LAK on r2SCAN geometries gives an In atom (bonded to 5 O at 2.10 to 2.19 Å) in amorphous InGaZnO4 of low density (5.24 g/cm³) (defect-free, quenched sample 8) (remark: such values missed their lab check, which had only other elements; a learned potential made the glass) a quadrupole coupling constant C_Q of ¹¹⁵In of 332 MHz.